Simulation summary

1. gadolinium-doped HfO₂, antipolar orthorhombic phase (Pbca), 6.25% of cation sites doped, 1.56% of oxygen sites vacant as compensation, on a (001) polar-phase template at 0% epitaxial strain, in its own energetically favored orientation, one Hf₃₀Gd₂O₆₃ quasirandom configuration: r2SCAN+rVV10 mean Bader charge of Gd 2.21 e, mean Bader charge of Hf 2.73 e, mean Bader charge of O -1.37 e